Calculated properties

| Formula | Symmetry | Functional | Remark | Highest Γ-point phonon frequency [cm^-1] |
|---|---|---|---|---|
| Zr3N4 | I-43d | LDA | without LO-TO splitting | 781 |